Computed values

Within DFT (r2SCAN), BiScIn2O6 [R3] is found to have a strongest infrared line wavenumber of 299 cm^-1, an IR intensity of the most intense mode of 2502 km/mol, a combined IR intensity of all vibrational modes of 10007 km/mol and a highest longitudinal-optic (LO) polar mode frequency of 604 cm^-1.
Electron carriers in Y2OS2 [P2_1/c] was studied in r²SCAN + spin-orbit coupling, where its Seebeck coefficient S at T = 600 K and doping concentration 1e+18 cm⁻³ equals -765 μV K⁻¹, its Seebeck coefficient S at T = 600 K and doping concentration 1e+19 cm⁻³ equals -566 μV K⁻¹, its Seebeck coefficient S at T = 600 K and doping concentration 1e+20 cm⁻³ equals -369 μV K⁻¹ and its Seebeck coefficient S at T = 600 K and doping concentration 1e+21 cm⁻³ equals -174 μV K⁻¹.